Computed values

DFT (r2SCAN) predicts that PbZnSeTe in P3m1 has a harmonic mean of the directional hole effective masses of 0.361 m0.
PET-OMat-S (machine-learned potential) gives CrTi₄N₅ in R3̄m (remark: without LO-TO splitting) a maximum zone-center phonon frequency (no LO-TO splitting) of 563 1/cm.